Simulation summary

We ran r2SCAN on PBEsol geometries on randomly distributed Al vacancies in AlIr (Pm-3m, no. 221) (Al-site fraction 24%, overall site fraction 11.8/100) and found that its density of states at the Fermi level is 0.43 states/(eV atom).
When bromine replacing oxygen (BrO) in m-HfO2 (on O bonded to 3 Hf at 2.08 Å on average, magnetization 1 μB per cell at charge +2 and 0 μB per cell at charge +1) is calculated with HISS (remark: it has rearranged away from the named sites; one charge is never the lowest (negative U); such values missed their lab check), the PL FWHM (0 K, electron capture, initial charge +2) is 0.55 eV.
When SiHCl3 adsorbed on the α-cristobalite SiO2 (101) surface (4.9 single silanols nm⁻²) (associative (non-dissociative) adsorption at 0.61 nm⁻²) is calculated with r2SCAN+rVV10, the Q_Bader(adsorbate), net is 0.02 e and the vacuum level shift ΔE_vac due to adsorption is 0.00 eV.
When an O atom (bonded to 2 In and 1 Ga; 3.13 Å from the defect) at interstitial H (charge -1; as a hydroxyl; nearest metals Ga at 2.4 Å, In at 2.5 Å, In at 2.8 Å, Ga at 2.9 Å and Ga at 3.0 Å) in non-crystalline In-Ga oxide of metal composition In:Ga = 1:2 is calculated with LAK on r2SCAN geometries (remark: such values missed their lab check; a learned potential made the glass; it may ionize in a larger cell; metals trap two of the electrons, and in HSE06 such forms are almost never as stable as charge +1), the nuclear quadrupole coupling constant C_Q of ¹⁷O is 4.67 MHz.
We ran RPBE ΔSCF on r2SCAN+rVV10 geometries on a Cl atom (bonded to Mo) of intact adsorbed MoOCl4 on bare NiSi (010) substrate (Pnma axes, b < a, c) (θ = 0.89 nm⁻²) (remark: not checked against measurements; the thin slab distorts; the surface is metastable, as it has a lower form; at best metastable, as a reacted form is lower; a charge-transfer final state, so the main line may lie higher) and found that its BE(Cl 2p3/2) + Φ(adsorbate-free surface) − BE(Cl 2p3/2, Cl bonded to Mo in MoOCl4 gas) is -3.60 eV.
When InLa2Si2 (Pbam, no. 55) (DFT-r2SCAN optimised structure, c0 < a0 < b0) is calculated with r2SCAN + Boltzmann transport with a constant mean free path (remark: this method missed its lab check; a component's sign depends on the scattering that is assumed; so anisotropic that a polycrystal's value can lie far from the mean), the normal Hall coefficient at 295 K (low field along a, negative for n-type conduction) is 2.81 ×10⁻¹⁰ m³/C, the normal Hall coefficient at 295 K (low field along b, negative for n-type conduction) is 3.40 ×10⁻¹⁰ m³/C, the normal Hall coefficient at 295 K in a weak magnetic field parallel to c (negative for n-type conduction) is 30.1 ×10⁻¹⁰ m³/C and the ordinary Hall coefficient R0 in the weak-field limit at 295 K, averaged over directions (negative for electron-like carriers) is 12.1 ×10⁻¹⁰ m³/C.
We ran r²SCAN on manganese impurity at the (11-22)[1-100] symmetric tilt boundary in hexagonal close-packed ruthenium (one solute per 0.95 nm² of GB, occupying the Ru site that is most compressed) (remark: this method missed its lab check) and found that its E_seg vs. substitutional solute in bulk Ru (E_seg < 0: segregation favored) is -0.07 eV.
When HCO adsorbed on Ni(111) is calculated with r2SCAN+rVV10//rev-vdW-DF2 (remark: the same calculation in rev-vdW-DF2 missed its lab check), the formation energy (gas-phase references: CH4, H2O, H2) is 1.66 eV.
We ran r2SCAN+rVV10 on one Xe atom in organosilicate glass (SiCOH) with CH3/Si = 2/3 (Si27C18O45H54 model) (lowest-energy site in one cell, centered 2.63 Å from the nearest atom of the pristine glass, shortest contact Xe–H 2.97 Å) (remark: not checked against measurements; the glass is a bond-switching model) and found that its energy of solution from the gas phase (negative if energetically favourable) is -0.07 eV and its solution-energy zero-point correction ΔE_ZPE is 0.01 eV.
When V_O defect in amorphous Ga-Zn oxide, Ga/Zn = 1/5 (averaged over samples) is calculated with DD-PBE0 + transition-state theory with r2SCAN prefactors (remark: a learned potential made the glass; not checked against measurements), the log10 D (cm²/s) at 100 °C, q = +2 is -22.0, the log10 D (cm²/s) at 200 °C, q = +2 is -17.7, the log10 D (cm²/s) at 300 °C, q = +2 is -14.8 and the log10 D (cm²/s) at 400 °C, q = +2 is -12.8.
We ran r2SCAN+rVV10//rev-vdW-DF2 on the reaction Rh(CH2CHCH2)(CO)2* → Rh(CH2CHCH)(CO)2* + H* on Rh(111) (remark: this method puts whole depositions too far uphill; the slab's lower magnetic state isn't used) and found that its reaction energy E_rxn, non-interacting separate adsorbates is -0.32 eV.
When the gas-phase reaction AlMe2(NHMe) → AlMe2 + NHMe is calculated with ωB97M-V//PBE0-D3(BJ) (remark: not checked against measurements), the bond strength as the dissociation enthalpy at T = 298 K is 431.7 kJ mol⁻¹, the ΔG_rxn at 298 K and 1 bar is 382 kJ mol⁻¹, the ΔG_rxn at 500 K and 1 bar is 347 kJ mol⁻¹ and the ΔG_rxn at 700 K and 1 bar is 313 kJ mol⁻¹.